Computed values

crystal; symmetry; theory; average DOS within approximately ±0.4 eV of the Fermi level [states/eV per atom]; frequency of the highest optical mode at Γ in the computed cell [1/cm]; mixing enthalpy with respect to Pm3̄m MgLu and Pm3̄m MgSc [meV/atom]
Mg₃Lu₂Sc; P3̄m1; DFT (LDA); 1.015; 246.4; 5.361